Tl2Cu2SnSe4 (Fmm2, #42) / HSE06 / calculated band gap Eg 0.9 eV
MoO3 (Pm) / HSE06 / calculated band gap Eg 0.1 eV; vs measured: MoO3 (Pnma): optical gap = 3.05 eV (approximate)
Pd2Se3Cl (P-1) / HSE06 / calculated band gap Eg 1.4 eV
BePdF6 (P-1) / r2SCAN+rVV10 / calculated band gap Eg 1.7 eV